r²SCAN+rVV10 gives C2/c Y2GeO5(10-1) on P21/c HfO2(11-1) a work of separation per unit area of 1.59 J m⁻², a closest atomic contact across the interface of 1.96 Å and an interface dipole barrier of -0.812 eV.
r²SCAN+rVV10 predicts that hexagonal SrPd5(0001) with a cubic Ir(111) overlayer has a work of separation per unit area of 4.12 J m⁻², a closest atomic contact across the interface of 2.69 Å and a Φ(Ir) − Φ(SrPd5) of 0.544 eV.
r²SCAN+rVV10 predicts that cubic CaS(100) with a cubic VN(100) overlayer, lattice match 2 has a closest atomic contact across the interface of 2.51 Å and an interface dipole barrier of 0.550 eV.
r²SCAN+rVV10 with HSE06 band edges gives face-centered cubic Au(110) on top of rhombohedral perovskite CsGeI3(11-20), lattice match 2 (remark: this method failed a lab check: a barrier's change between two metals on one substrate) an n-type Schottky barrier height of 1.14 eV and a p-type Schottky barrier height of -0.0752 eV.
r²SCAN+rVV10 predicts that hexagonal MoS2(0001) with an orthorhombic AlInN2(010) [wurtzite (10-10)] overlayer has a work of separation per unit area of 0.701 J m⁻², a closest atomic contact across the interface of 2.76 Å and an interface dipole barrier of 0.192 eV.
r²SCAN+rVV10 gives trigonal La2O2S(01-11) with an α-Al(111) overlayer a closest atomic contact across the interface of 1.85 Å and an interface dipole barrier of 1.62 eV.
r²SCAN predicts that Ta5C4N (space group I4/m) has an E_f of -0.78 eV/atom.
r²SCAN+rVV10 predicts that Fm-3m LiCl(100) on Pnma SrCO3(101) has a work of separation per unit area of 0.387 J m⁻², a closest atomic contact across the interface of 1.94 Å and an interface dipole barrier of 0.771 eV.
r²SCAN gives a film of Y3Si5 on InAs(110) a specific interface energy γ_i of -0.177 J m⁻².
r²SCAN+rVV10 with HSE06 band edges gives a zircon-type ZrSiO4(100)/rhombohedral GeTe(11-20) heterostructure a VBM of ZrSiO4 relative to GeTe of -4.45 eV and a CBM of ZrSiO4 relative to GeTe of 1.33 eV.
r²SCAN+rVV10 predicts that P63/mmc Ti(0001) on I4/m Hf5Te4(100), fit 3 has a work of separation per unit area of 1.99 J m⁻², a closest atomic contact across the interface of 2.65 Å and a Φ(Ti) − Φ(Hf5Te4) of 1.30 eV.
r²SCAN+rVV10 with HSE06 band edges gives P42/mnm ZnF2(100) on P-4m2 AlInP2(112) [zincblende (110)] a VBM of ZnF2 relative to AlInP2 of -4.73 eV and a CBM of ZnF2 relative to AlInP2 of -0.766 eV.
r²SCAN+rVV10 gives monoclinic Ta2O5(110) with a tetragonal Sr2TiO4(001) overlayer a work of separation per unit area of 1.61 J m⁻², a closest atomic contact across the interface of 1.93 Å and an interface dipole barrier of -3.01 eV.
HSE06 with spin–orbit coupling gives Al0.1875Ga0.8125N/Al0.6875Ga0.3125N on Al0.1875Ga0.8125N(0001) (remark: this method failed a lab check: barrier for holes) a VBM of Al0.1875Ga0.8125N relative to Al0.6875Ga0.3125N of 0.321 eV.
r²SCAN+rVV10 predicts that C2/m TaSb2(001) on P63mc ZnO(11-20) has a closest atomic contact across the interface of 1.98 Å and an interface dipole barrier of -0.851 eV.
r²SCAN+rVV10 with HSE06 band edges predicts that orthorhombic LaRh(010) on top of tetragonal AlInP2(001) [zincblende (100)] (remark: this method failed a lab check: a barrier's change between two metals on one substrate) has an n-type Schottky barrier height of 0.937 eV and a p-type Schottky barrier height of 1.25 eV.